Computed values

Q: What does LDA on r2SCAN+rVV10 geometries give for a shorted ferroelectric capacitor with P4mm BaTiO3(001) meeting the terminal Ru plane of RuAl(001) at both interfaces (16 cation planes thick, ending in TiO2 below and BaO above, CsCl-type RuAl strained to fit the film, abrupt single-domain model, polarized away from the top interface) (remark: not checked against measurements; the electrode is strained by up to 5.9%; carriers spilled into the film in r2SCAN+rVV10, so barriers and fields reflect a pinned band edge, not the interface)?
A: The E⊥ in the film (normal to the film plane, negative if opposing P) is 0.1 MV/cm.